Calculated properties

* monoclinic Zr8Ir5RhMn2 (space group Cm): PET-OMat-S (machine-learned potential) bulk modulus 138 GPa
* hexagonal Hf2CoAl3 (space group P6_3/mmc): hybrid DFT (HSE06) (remark: doubtful) bulk modulus 124 GPa